Q: What does PBEsol ΔSCF on r²SCAN+rVV10 geometries give for an N atom (in C11H25HfN3; bonded to H, 2 C and Hf; donating an H bond to O; N-C 1.47 to 1.48 Å, N-Hf 2.31 Å) of reacted HfCp(NMe2)3 (turned into C11H25HfN3 (with H2 from the slab, on O)) on α-quartz SiO$_2$(0001) with a geminal silanol surface concentration of 9.7 × 10¹⁴ cm⁻² (surface coverage 0.70 nm⁻²) (remark: its lab check passed, but had no case like this; other products may be lower)?
A: The N 1s BE (vs. E$_{vac}$ of the adsorbate-free surface, one-point calibration to experiment) is 405.40 eV.

Task: estimate the ωB97M-V//r²SCAN+rVV10 result for the reaction Mg(OCH3)* + F* → Mg vacancy + MgF(OCH3)(g) at a top Mg atom (originally bonded to 5 F) on MgF$_2$ (110) (simulation cell with a 1.58 nm² cross-section parallel to the surface) (remark: not checked against measurements).
Answer: desorption energy of the etching product 6.00 eV

Q: What does LAK on r²SCAN geometries give for an O atom (bonded to 3 In and 1 Ga; 2.97 Å from the defect) at an O vacancy (charge 0; the missing O was bonded to 3 In and 1 Zn; nearest metals In at 1.3 Å, In at 2.1 Å, Zn at 2.2 Å, In at 2.9 Å and Ga at 3.0 Å) in glassy InGaZnO$_4$ (remark: such values missed their lab check; a learned potential made the glass)?
A: The ¹⁷O quadrupolar coupling constant C_Q is 3.01 MHz.

Q: What does ωB97M-V//ωB97X-D3(BJ) give for gaseous WCp2⁺ (quartet, cation of: bis(cyclopentadienyl)tungsten) (remark: the doublet is spin-contaminated, so the true gap may differ much)?
A: The electronic energy difference E(doublet) − E(quartet) is 0.54 eV.

Q: What does LAK on r²SCAN geometries give for an H atom (of a hydroxyl; nearest O at 0.992 and 1.61 Å; its O has Ga at 1.97 Å (which has 6 O), In at 2.21 Å (5 O), In at 2.63 Å (5 O)) at interstitial H (charge -1; as a hydroxyl; nearest metals Ga at 2.4 Å, Ga at 2.4 Å, In at 2.5 Å, In at 2.6 Å and Ga at 3.0 Å) in a-In-Ga-O (cation ratio In:Ga = 1:5) (remark: such values missed their lab check, which had only other elements; a learned potential made the glass; metals trap two of the electrons, and in HSE06 such forms are almost never as stable as charge +1)?
A: The electric quadrupole coupling constant C_Q of the ²H nucleus is 0.202 MHz and the quadrupolar asymmetry is 0.09.

Q: What does transition-state theory on ωB97M-V//r²SCAN+rVV10 give for Mo(CO)6 adsorbed on a full inhibitor layer of butanoic acid (bound by nPrCOOH + OH* → C4H7O2* + H2O; 4.5 per nm²) on amorphous Al$_2$O$_3$ with 7.2 OH/nm² (in-plane cell area 1.11 nm², pressure of the gas 10 Pa) (remark: not checked against measurements; one patch of a glass that a learned potential made; the slab has a lower form; with estimated vibrations)?
A: The log10 of the equilibrium fractional coverage of the molecular (non-dissociated) precursor state at 250 °C, ignoring its reactions is -8.2.

Q: What does r²SCAN with HSE06 band edges give for the C$_\text{i}$ defect in Al3 N4 Y1 [Cm, No. 8] (alloy with ordered site occupancies) (remark: a lower state may be missing; a charge may not be stable; the host's gap may be too narrow)?
A: The (1+/0) level relative to the valence band maximum is 2.46 eV, the donor ionization energy (1+/0) is 1.25 eV, the acceptor ionization energy (0/1-) is 2.62 eV and the (0/1-) level's depth below the conduction band minimum is 1.09 eV.

Task: estimate the r2SCAN result for an ordered alloy with In on 1 of 16 Si sites in Si [Fd-3m] (neutral Si15In cell of symmetry F-43m, in shear on (111) along [11-2], other stresses relaxed).
Answer: strain energy at 21% shear strain 104.4 meV atom⁻¹, strain energy at 24.5% shear strain 136.3 meV atom⁻¹, strain energy at 28% shear strain 170.3 meV atom⁻¹, strain energy at 31.5% shear strain 206.1 meV atom⁻¹, strain energy at 35% shear strain 242.1 meV atom⁻¹ and strain energy at 38.5% shear strain 277.3 meV atom⁻¹